Simulation summary

[DFT (r2SCAN)] Mg2In3 (R-3m), neutral missing In atom (v(In)) (next to 6 In and 6 Mg), calculated in a cell of 35 atoms: average outward breathing displacement of the defect's nearest neighbours = -0.053 Å, largest atomic shift in the host crystal = 0.086 Å
[vdW-DF-cx] Ca3Ag2Zn (Cmmm): electronic DOS in a window of about ±0.4 eV centered on the Fermi energy = 0.710 states/eV per atom
[DFT (r2SCAN)] α-cristobalite SiO2, Si-site Pt (Pt(Si)), 1-in-8 replacement (remark: doubtful: two programs disagree under PBEsol): ΔE_sub = 10.07 eV
[DFT (r2SCAN)] Mg2InAl3O8 (C2/m), neutral missing Al atom (v(Al)) (6-fold site), calculated in a cell of 28 atoms: total spin magnetic moment of the cell = 3 Bohr magnetons, highest spin moment of any atom = 0.584 Bohr magnetons
[DFT (r2SCAN)] ilmenite CdSnO3, neutral Cd self-interstitial (Cd(i)), vs. pure elements, 40 atoms/cell (remark: doubtful: the cell, or its vacuum, may be too small for this result): formation energy = 3.12 eV
[hybrid DFT (HSE06)] Ir4CuGa3 (I4/mmm), neutral Cu on the Ga site (Cu(Ga)) (8-fold site), calculated in a cell of 32 atoms: electronic DOS in a window of about ±0.4 eV centered on the Fermi energy = 0.287 states/eV per atom
[DFT (LDA)] Ru4Au5 (I4/mmm): electronic DOS in a window of about ±0.4 eV centered on the Fermi energy = 1.057 states/eV per atom
[HISS] Fe2CoNi (R3m): total magnetic moment per atom = 2.23 μ_B/atom
[DFT-PBEsol] ScNi2Cu4 (I4/mmm), (101) slab, slab thickness = 3.7 Å: electronic DOS in a window of about ±0.2 eV centered on the Fermi energy = 0.610 states/eV per atom
[DFT (LDA)] Zn4Ga5Al2 (C2/m), (100) surface, 10.4 Å film (remark: doubtful: it includes the strain energy of another functional's geometry): surface energy σ = 0.77 J m⁻²
[DFT (r2SCAN)] NaCaLuH6 (P-6), neutral He interstitial, 27-atom cell, from the pure elements: formation energy = 0.77 eV
[rVV10] CoCNO2H5Cl2 (C2/c), neutral missing Co atom (v(Co)), calculated in a cell of 48 atoms (remark: doubtful): computed maximum bandgap in the neighbourhood of the Fermi energy = 0.382 eV
[SCAN+rVV10] Mn2CoSb (F-43m), (110) surface, 6.3 Å film: electronic DOS in a window of about ±0.2 eV centered on the Fermi energy = 0.444 states/eV per atom, DOS spin polarization near E_F = 9.72 %, highest spin moment of any atom = 3.866 Bohr magnetons
[MACE-MPA-0 (machine-learned potential)] TiHf2NbO8 (Cmmm): V/N = 12.2 Å³ per atom
[HISS] Ta3WSe8 (Cm): electronic DOS in a window of about ±0.4 eV centered on the Fermi energy = 0.281 states/eV per atom
[hybrid DFT (HSE06)] YAgSn2Se4 (P2/m): computed maximum bandgap in the neighbourhood of the Fermi energy = 0.959 eV, computed electronic gap between occupied and empty levels = 0.959 eV
[SevenNet-0 (machine-learned potential)] InAlS2 (C2/m): V/N = 27.5 Å³ per atom
[DFT (r2SCAN)] PtPd5 (C2/m), (010) surface, 4.1 Å film: electronic DOS in a window of about ±0.2 eV centered on the Fermi energy = 2.502 states/eV per atom
[DFT (r2SCAN)] InGaBi2 (C2/m), (110) slab, slab thickness = 4.3 Å: computed energy band gap = 0.00 eV
[DFT-PBEsol] Cs2ThI6 (P-3m1), (0001) slab, slab thickness = 6.8 Å: electron affinity χ = 2.67 eV
[PBEsol+DMFT] VMo2CrN4 (P3m1), vanadium-site Ta (Ta(V)), 1-in-4 replacement: largest screened d-shell local moment in the paramagnetic phase = 0.758 Bohr magnetons, maximum short-time (τ = 0) d-shell moment = 2.023 Bohr magnetons
[r²SCAN+SOC] VPt2Pd6 (Fmmm), neutral missing Pt atom (Va(Pt)), calculated in a cell of 27 atoms: electronic DOS in a window of about ±0.4 eV centered on the Fermi energy = 0.935 states/eV per atom
[DFT (r2SCAN)] K2TiBr4I2 (C2/m), Ti-site Sc (Sc(Ti)), 1-in-4 replacement: lattice constant a = 13.35 Å, lattice parameter b = 7.515 Å, c-axis lattice parameter = 7.707 Å, mean dopant-site bond length (CN = 6) = 2.728 Å, relative change in volume per atom = 0.126 %
[DFT (r2SCAN)] MgZnS2 (I-42d), neutral Zn vacancy, 32-atom cell: computed maximum bandgap in the neighbourhood of the Fermi energy = 2.929 eV, computed electronic gap between occupied and empty levels = 0.000 eV
[OFR2] Ca2Ru3CoB4 (P-4m2): electronic DOS in a window of about ±0.4 eV centered on the Fermi energy = 0.445 states/eV per atom
[DFT-PBEsol] YIr2GaSi (P4/nmm), Y-site Lu (Lu(Y)), 1-in-8 replacement: ΔE_sub = 0.15 eV
[DFT-PBEsol] ZnWO4 (P2_1/c), (010) slab, slab thickness = 9.3 Å: electron affinity χ = 4.74 eV
[DFT-PBEsol] Rh2PtSn (P4/mmm), neutral missing Sn atom (v(Sn)), vs. pure elements, 32 atoms/cell: formation energy = 3.86 eV
[HSE06+D3(BJ)] Bi3Sb3Se2Te7 (P3m1), P substituting for Te (site 3 of 7), 1 in 21 (remark: doubtful: the k-mesh, or the interpolation on it, may be too coarse): computed maximum bandgap in the neighbourhood of the Fermi energy = 0.315 eV
[HISS] TiTa4Mn5 (P4/mmm): electronic DOS in a window of about ±0.2 eV centered on the Fermi energy = 0.195 states/eV per atom
[r²SCAN+SOC] MoIr3 (P63/mmc), Ag substituting for Ir, 1 in 18: electronic DOS in a window of about ±0.4 eV centered on the Fermi energy = 0.651 states/eV per atom
[HSEsol] LaPTe (Pnma), (010) slab, slab thickness = 8.0 Å: computed smallest valence-to-conduction band gap at the same k-point = 0.515 eV